At the HSE06 + SOC level, p-type transport in tetragonal diindium pentatelluride (space group I4/m, no. 87) shows a Seebeck coefficient at 300 K (doping 1e+18 per cm³) of 596 μV/K, a Seebeck coefficient at 300 K (doping 1e+19 per cm³) of 399 μV/K, a Seebeck coefficient at 300 K (doping 1e+20 per cm³) of 211 μV/K and a Seebeck coefficient at 300 K (doping 1e+21 per cm³) of 57 μV/K.